Computed values

We ran PBE on Sn2TeSe in P4/mmm and found that its formation energy from the elements is -0.32 eV per atom.
We ran PBEsol on BAlSbAs in Pc, #7 (SL with (m, n) = (2, 2)) and found that its formation energy from the elements is 0.20 eV per atom.
When AgCu2Au in P3m1 is calculated with PBE+D3(BJ)+SOC (remark: doubtful: it includes the strain energy of another functional's geometry), the formation energy from the elements is 0.08 eV per atom.
We ran MACE-MPA-0 (machine-learned potential) on AlYO3 in R-3c and found that its formation energy from the elements is -3.43 eV per atom. Experimentally, AlYO3 (perovskite, Pnma) has a formation enthalpy of -1813.4 kJ/mol (298 K).
We ran SevenNet-l3i5 (machine-learned potential) on MgZnSn2Se4 in Pm, #6 (SL with (m, n) = (1, 1)) and found that its formation energy from the elements is -0.59 eV per atom.
When vacancy-ordered double perovskite Cs2SnCl6 in Fm-3m is calculated with PBEsol, the formation energy from the elements is -1.61 eV per atom.
We ran PET-OMat-S+D3(BJ) (machine-learned potential) on Ga4AsPSb2 in P-4m2 (2 + 2 superlattice) and found that its formation energy from the elements is -0.17 eV per atom.
When NaMgSb in P4/nmm, #129 is calculated with PBEsol, the formation energy from the elements is -0.51 eV per atom.
When Nb2S2TeSe in R3m, #160 (SL with (m, n) = (2, 2)) is calculated with PBE+D3(BJ), the formation energy from the elements is -0.90 eV per atom.
We ran r2SCAN+D3(BJ) on HfZrS2SeTe in Cm, #8 (SL with (m, n) = (1, 1)) and found that its formation energy from the elements is -1.57 eV per atom.
We ran r2SCAN+rVV10 on AgCu3Ni2AlSn in Pmm2, #25 (SL with (m, n) = (1, 1)) (remark: doubtful: it includes the strain energy of another functional's geometry) and found that its formation energy from the elements is -0.07 eV per atom.
When GaAlSbAs in Pm, #6 (SL with (m, n) = (3, 3)) is calculated with PBE, the formation energy from the elements is -0.27 eV per atom.